Crystal & Space group & Theory & Result \\
\hline
Fe₅Zn₃Sb & No. 87 & r²SCAN & theoretical density 7.63 g/cm3; energy relative to the most stable decomposition products 150 meV/atom; cohesive energy 3.24 eV/atom; D(E_F) 0.45 per eV per atom \\
Li₄GaAl₃O₈ & No. 166 & r²SCAN & calculated bandgap energy 6.4 eV \\
ThSiS₄ & No. 14 & GGA-PBEsol & E_f -1.3 eV/atom \\
AcO & P3m1 & r2SCAN+rVV10 & average volume per atom 23 Å^3/atom \\